NbWSi4 (space group Amm2), +2.25% biaxial strain in the (010) plane; optB86b-vdW; DOS within ~0.2 eV of EF: 0.603 states/eV per atom
Cd3Zn5 (space group #25); DFT-r2SCAN; DOS within ~0.2 eV of EF: 0.236 states/eV per atom
Ti3V2C2N3 (space group #160); DFT (LDA); DOS within ~0.2 eV of EF: 0.444 states/eV per atom
BaAu2 (space group #191); r2SCAN+D3(BJ) (remark: doubtful); DOS within ~0.2 eV of EF: 0.281 states/eV per atom